First-principles data

compound & case & theory & remark & isotropic ²⁷Al hyperfine coupling a [MHz] & axial ²⁷Al hyperfine coupling b (A∥ = a + 2b) [MHz] \\
\hline
2H-AlN & $\mathrm{Ga_{Al}}$–$\mathrm{Zr_{Al}}$ center, charge 0, spin 1/2, about Cs symmetry, nucleus: Al with 4 N at 1.87 to 1.92 Å, 3.0 Å from the atom with the most spin & HSE06 & the isotropic part lacks core polarization & 25.8 & 0.41 \\
alpha-Al$_{2}$O$_{3}$ & $\mathrm{Zn_{Al}}$–$\mathrm{Vac_{O}}$ center, charge 0, spin 1/2, about C1 symmetry, nucleus: Al with 5 O at 1.83 to 1.95 Å, 3.09 Å from the atom with the most spin & DD-PBE0 on HSE06 geometries & the isotropic part lacks core polarization & 132 & 12.9 \\